{"formula": "BaCa5HfO8", "sg": "No. 71", "xc": "MACE-MPA-0 (machine-learned potential)", "bulk modulus B [GPa]": 93}
{"formula": "Al2F5H", "sg": "No. 5", "xc": "r2SCAN meta-GGA", "bulk modulus B [GPa]": 44}
{"formula": "Si5Sn", "sg": "No. 12", "xc": "GFN1-xTB (tight binding)", "bulk modulus B [GPa]": 82}
{"formula": "Cd4SSeTe2", "sg": "No. 8", "xc": "Stillinger-Weber (force field)", "bulk modulus B [GPa]": 48}
{"formula": "GaAl3Sb4", "sg": "Pm", "xc": "DFT (PBEsol)", "bulk modulus B [GPa]": 53}
{"formula": "TaW2VP4", "sg": "P-6m2", "xc": "PET-OMat-S (machine-learned potential)", "bulk modulus B [GPa]": 203}
{"formula": "Cu2GaRh", "sg": "No. 123", "xc": "DFT (PBEsol)", "bulk modulus B [GPa]": 188}
{"formula": "Al4PAsSb2", "sg": "Amm2", "xc": "PET-OMAD-S (machine-learned potential)", "bulk modulus B [GPa]": 61}
{"formula": "HfIr2Ta3Ti6", "sg": "No. 160", "xc": "DFT (PBEsol)", "bulk modulus B [GPa]": 179}
{"formula": "Be3N2", "sg": "No. 194", "xc": "DFT (PBEsol)", "bulk modulus B [GPa]": 217}
{"formula": "InLiSe4Zn2", "sg": "No. 121", "xc": "MACE-MPA-0 (machine-learned potential)", "bulk modulus B [GPa]": 43}
{"formula": "Al4As2GaP3", "sg": "No. 119", "xc": "r2SCAN meta-GGA", "bulk modulus B [GPa]": 85}
{"formula": "NSc2SnTi", "sg": "No. 123", "xc": "DFT (PBEsol)", "bulk modulus B [GPa]": 130}
{"formula": "Co4MnTi3", "sg": "No. 229", "xc": "DFT (PBEsol)", "bulk modulus B [GPa]": 191}
{"formula": "AsHMgRa", "sg": "No. 156", "xc": "PET-MAD-S 1.6 (machine-learned potential)", "bulk modulus B [GPa]": 40}
{"formula": "Ag2CaS3SeSi", "sg": "No. 1", "xc": "PET-OMAD-S (machine-learned potential)", "bulk modulus B [GPa]": 46}